DFT results

At the the filling of voids (a learned potential's choice of filling) level, V7O8 (space group I-42m) (element: Li) shows a number of Li atoms inserted per formula unit of 1.
According to the filling of voids (a learned potential's choice of filling), Cu4Ti3O8 (space group P2/m) (element: Li) has a number of Li atoms inserted per formula unit of 1.